Bi segregated to a substitutional site at the Σ5 (310)[001] STGB in fcc Cu, one Bi atom per 0.20 nm² of boundary, pulled along its normal at 0 K with the lateral lattice held, 40-site bicrystal 3.6 Å across at its narrowest with boundaries 12 Å apart, strain counted from the clean bicrystal's length, tension positive by DFT-PBEsol => σn at ε = 18% 13.4 GPa, σn at ε = 18.75% 12.2 GPa, σn at ε = 19.5% 12.2 GPa